DFT results

Task: estimate the r2SCAN result for a gallium atom occupying an indium lattice site (Ga_{In}) in MgAgCuIn intermetallic (space group F4̄3m) (1 in 8) (remark: doubtful).
Answer: substitutional energy 0.00 eV

Task: estimate the PBEsol result for Pb substituting for Pt (next to 4 Co, 4 Ni and 4 Pt) in CoPt2Ni2 (space group I4mm) (1 in 10).
Answer: substitutional energy 1.10 eV

Task: estimate the HSE06 result for the (010) surface of MnIr2Ni6 (space group P-1) (8.5 Å film) (remark: not the ground state; doubtful: it includes the strain energy of another functional's geometry).
Answer: surface energy σ 2.10 J/m^2

Task: estimate the HSE06 result for neutral interstitial boron (Bᵢ) in niobium iron boride (Nb₂FeB₂) (space group P4/mbm) (30-atom cell, from the pure elements) (remark: doubtful: it includes the strain energy of another functional's geometry).
Answer: E_form 1.82 eV

Q: What does r2SCAN give for AlGa₃Si₂O₁₀ (space group Cm)?
A: The formation energy per atom is -2.50 eV atom⁻¹.

Task: estimate the PBEsol result for a neutral nitrogen interstitial (Nᵢ) in Nb₈Mn intermetallic (space group I4/mmm) (27-atom cell) (remark: doubtful).
Answer: electronic density of states near the Fermi level (within about 0.4 eV) 0.914 states/eV per atom

Q: What does MACE-MPA-0 (machine-learned potential) give for Lu₃Sc₃Se₄S₄ (space group P1̄)?
A: The v_t (polycrystal) is 2.526 km/s and the Debye temperature from elastic constants is 292.9 K.

Task: estimate the PET-MAD-S 1.6 (machine-learned potential) result for the (110) surface plane of ruthenium rhodium aluminum silicide (RuRhAlSi) (space group F4̄3m) (6.2 Å film).
Answer: surface energy σ 2.01 J/m^2

Q: What does HSE06 give for lead tin selenide (Pb₃Sn₂Se₅) (space group Immm)?
A: The lattice constant a is 4.319 Å, the b-axis lattice constant is 6.115 Å, the c lattice constant is 21.62 Å, the mass density is 7.292 g cm⁻³, the average distance from each atom to its closest neighbor is 3.029 Å and the shortest nearest-neighbor distance is 3.001 Å.

Task: estimate the PBEsol result for a neutral Ge vacancy (site 4 of 4) in Sn5Ge7 (space group P2) (24-atom cell).
Answer: electronic density of states near the Fermi level (within about 0.4 eV) 0.296 states/eV per atom

Q: What does LDA give for LaInAl (space group Pnma) (remark: doubtful: it includes the strain energy of another functional's geometry)?
A: The formation energy per atom is -0.49 eV atom⁻¹.

Q: What does vdW-DF3-opt1 give for the (112̄0) surface plane of titanium tantalum indium carbide (Ti₃TaIn₂C₂) (space group P3m1) (7.8 Å film)?
A: The electronic density of states near the Fermi level (within about 0.2 eV) is 0.733 states/eV per atom.

Q: What does PBEsol give for the (010) surface of LiMnF4 (space group P21/c) (4.6 Å film)?
A: The magnetic moment is 0.67 Bohr magnetons per atom.

Q: What does r2SCAN give for scandium nickel aluminum silicide (Sc₂NiAl₄Si₂) (space group I4/mmm)?
A: The formation energy per atom is -0.61 eV atom⁻¹.

Q: What does HSE06 give for Cd3SSe2 (space group P63mc)?
A: The cell volume per atom is 27.8 Å³ per atom.

Task: estimate the r2SCAN result for a germanium atom occupying an oxygen lattice site (Ge_{O}) (site 2 of 3) in barium lanthanum ruthenium oxide (Ba₂LaRuO₆) (space group P1̄) (1 in 18) (remark: not the ground state).
Answer: largest local spin magnetic moment μ_spin 1.553 Bohr magnetons

Q: What does RS-DDH give for a neutral gallium vacancy (V_{Ga}) in AgGaSe₂O₈ (space group C2/m) (48-atom cell) (remark: doubtful: the k-mesh, or the interpolation on it, may be too coarse)?
A: The calculated energy gap between occupied and unoccupied states is 0.859 eV.

Q: What does r2SCAN give for a Ca₃SiO₄Br₂(010) slab (space group P1̄) (14.6 Å film)?
A: The surface energy σ is 0.53 J/m^2.

Task: estimate the r²SCAN+rVV10 result for the (11-20) surface of Ag6Cu (space group R-3) (7.5 Å film).
Answer: surface energy σ 1.40 J/m^2

Task: estimate the r²SCAN+SOC result for Zr2NbSe6 (space group C2/m).
Answer: electronic density of states near the Fermi level (within about 0.2 eV) 0.366 states/eV per atom

Q: What does r²SCAN+rVV10 give for Ge4SSe3 (space group P21/m)?
A: The cell volume per atom is 23.1 Å³ per atom.

Task: estimate the HSE06 result for a gold atom occupying a cobalt lattice site (Au_{Co}) in BaLa₂Co intermetallic (space group R3m) (1 in 7).
Answer: electronic density of states near the Fermi level (within about 0.4 eV) 0.920 states/eV per atom

Task: estimate the HSE03 result for the (100) surface plane of potassium manganese chloride (KMnCl₃) (space group P4/mbm) (6.9 Å film) (remark: not the ground state).
Answer: largest local spin magnetic moment μ_spin 4.568 Bohr magnetons

Q: What does r²SCAN+rVV10 give for a TeO₂(100) slab (space group Fdd2) (9.7 Å film)?
A: The CBM depth below vacuum is 3.61 eV.